PBE0 gives the Si-Ag pair (Si_Zn–Ag_Zn) in ZnO an ε(2+/1+) − Ev of 0.74 eV.